DFT results

r2SCAN+rVV10 run on MoOCl3 [P21/c] finished: calculated largest gap near E_F = 1.448 eV, calculated ε(lowest unoccupied) − ε(highest occupied) = 1.448 eV
GW (G0W0 from r2SCAN) run on MgB4 [Pnma], F replacing B (4-fold site), 1/32 substitution finished: calculated largest gap near E_F = 0.714 eV, calculated ε(lowest unoccupied) − ε(highest occupied) = 0.714 eV
HSE06 run on Ti3GeO8 [P2], S replacing O (site 4 of 4), 1/32 substitution (remark: doubtful: the cell isn't fully relaxed) finished: calculated largest gap near E_F = 2.907 eV, calculated ε(lowest unoccupied) − ε(highest occupied) = 2.907 eV
LDA run on Sb2Se2Te [R3m], Cu replacing Sb (next to 3 Se and 3 Te), 1/14 substitution finished: calculated largest gap near E_F = 0.298 eV, calculated ε(lowest unoccupied) − ε(highest occupied) = 0.000 eV
HSE06 run on thortveitite (Sc2Si2O7) [C2/m], Na substituting for Sc, 1 in 6 finished: calculated largest gap near E_F = 5.376 eV, calculated ε(lowest unoccupied) − ε(highest occupied) = 0.441 eV, M_tot per cell = 2 Bohr magnetons, max. atomic spin moment m_s = 0.308 Bohr magnetons
HSE12 run on AgBSe2, sheet finished: calculated largest gap near E_F = 2.571 eV, calculated ε(lowest unoccupied) − ε(highest occupied) = 2.571 eV
HSE06 run on CaO, In replacing Ca, 1/27 substitution finished: calculated largest gap near E_F = 3.231 eV, calculated ε(lowest unoccupied) − ε(highest occupied) = 1.069 eV, M_tot per cell = 1 Bohr magnetons, max. atomic spin moment m_s = 0.280 Bohr magnetons; vs expt.: undoped CaO (Fm-3m): band gap = 6.9 eV (direct, from optical data)
HSE06 run on MnB2GeO6 [R-3] finished: calculated largest gap near E_F = 4.888 eV, calculated ε(lowest unoccupied) − ε(highest occupied) = 4.888 eV, max. atomic spin moment m_s = 4.626 Bohr magnetons
SCAN run on CsFeF4 [P4/nmm] (remark: not the ground state) finished: calculated largest gap near E_F = 1.242 eV, calculated ε(lowest unoccupied) − ε(highest occupied) = 1.242 eV
HSE06 run on Sr3Ti2SnO9 [P-3m1], neutral Sn-on-Ti antisite defect, supercell of 30 atoms finished: calculated largest gap near E_F = 4.297 eV, calculated ε(lowest unoccupied) − ε(highest occupied) = 4.297 eV
B1WC run on MgZn6Se5Te2 [R3m], neutral vacant Se site (site 1 of 5), supercell of 42 atoms finished: calculated largest gap near E_F = 1.249 eV, calculated ε(lowest unoccupied) − ε(highest occupied) = 1.249 eV
LDA run on layered LiNbO2, Au replacing Nb, 1/8 substitution finished: calculated largest gap near E_F = 0.621 eV, calculated ε(lowest unoccupied) − ε(highest occupied) = 0.000 eV
LDA run on LiVN2 [I-42d], Sn replacing vanadium, 1/10 substitution (remark: doubtful: the moment doesn't fit the electron count, so bands are partly filled on this k-mesh) finished: calculated largest gap near E_F = 1.654 eV, calculated ε(lowest unoccupied) − ε(highest occupied) = 0.000 eV
r2SCAN+D3(BJ) run on ZrTi2Sn2S10 [P3m1], neutral vacant S site (site 7 of 10), supercell of 45 atoms finished: calculated largest gap near E_F = 0.416 eV, calculated ε(lowest unoccupied) − ε(highest occupied) = 0.416 eV
HSE06 run on ordered WSe0.5Te1.5, Sb replacing Te (site 1 of 3) in a sheet, 1/18 substitution finished: calculated largest gap near E_F = 1.329 eV, calculated ε(lowest unoccupied) − ε(highest occupied) = 0.000 eV
LDA run on ZrSn4S4Se6 [P3m1], neutral Zr-on-Sn antisite defect (site 3 of 4), supercell of 45 atoms finished: calculated largest gap near E_F = 0.231 eV, calculated ε(lowest unoccupied) − ε(highest occupied) = 0.231 eV